Calculations on F6In2Sr (No. 15) with r2SCAN+SOC yield a spin-splitting energy ΔE (VB) of 0.00 meV, a valence-band spin-splitting coefficient α of 0.00 eV Å, a magnitude of the conduction-band spin splitting of 0.00 meV and a conduction band spin splitting parameter αc of 0.00 eV Å.
With r2SCAN meta-GGA, we obtain for Mo5V2W2 (No. 2) a DOS(EF) (with SOC) of 0.47 per eV per atom.
With r2SCAN meta-GGA, we obtain for GdAmV2O8 (I-4m2) a density of states effective mass for electrons of 24 m₀, a conduction band effective density of states Nc at room temperature of 2.9e+21 cm^-3, an energy of the next same-spin conduction band above the lowest conduction band of 0.57 eV, a hole effective mass of 31 m₀, a hole DOS effective mass of 14 m₀ and a Nv at room temperature of 1.3e+21 cm^-3.
Calculations on Ga3NiZr4 (No. 25) with r2SCAN meta-GGA yield a resistivity–mean free path product along the worst axis of 34.1 ×10⁻¹⁶ Ω m².
Calculations on Ba2In3Mg (No. 8) with r2SCAN meta-GGA yield an elastic constant C44 of 26.8 GPa, an elastic constant C55 of 15.2 GPa, an elastic constant C66 of 23.4 GPa, an elastic constant C15 of -4.9 GPa, an elastic constant C25 of 3.2 GPa and an elastic constant C35 of -3.4 GPa.
With r2SCAN+U+rVV10, we obtain for Br8Co2Pu (No. 12) an average Bader volume of Co of 13.8 Å^3, an average Bader volume of Pu of 19.2 Å^3 and an average Bader volume of Br of 36.8 Å^3.
With r2SCAN meta-GGA, we obtain for P14PbZn (No. 62) an elastic constant C11 of 34.9 GPa, an elastic constant C12 of 7.7 GPa, an elastic constant C13 of 7.8 GPa, an elastic constant C22 of 183 GPa, an elastic constant C23 of 18.5 GPa and an elastic constant C33 of 44.2 GPa.
With r2SCAN meta-GGA, we obtain for MgNiSn2 (No. 63) an interband ε2 at 3 eV of 19 and an interband ε2 at 5 eV of 7.2.